{"compound": "tetragonal FeRu4Co4Ni", "space_group": "P4/m", "method": "PBEsol+SOC", "N(E) within ~0.4 eV of E_F [states/eV per atom]": 1.369, "largest single-site spin moment (m_max) [μ_B]": 2.559, "max. abs. orbital moment on a single atom [μ_B]": 0.060}
{"compound": "trigonal Nb3WMn8", "space_group": "P3m1", "system": "V_{Mn}^× center (site 3 of 4), 36-atom supercell", "method": "r²SCAN+rVV10", "N(E) within ~0.4 eV of E_F [states/eV per atom]": 1.278}
{"compound": "trigonal EuMg2Sb2", "space_group": "P-3m1", "system": "Y_{Eu} center, on 1 of 6 sublattice sites", "method": "HSE06", "N(E) within ~0.4 eV of E_F [states/eV per atom]": 0.137, "spin polarization near the Fermi level [%]": 21.53, "total spin moment per cell [μ_B]": 35.36, "largest single-site spin moment (m_max) [μ_B]": 6.956}
{"compound": "rhombohedral BiSb2Te4", "space_group": "R-3m", "system": "V_{Bi}^× center, 28-atom supercell", "method": "r²SCAN+D3(BJ)", "N(E) within ~0.4 eV of E_F [states/eV per atom]": 0.229}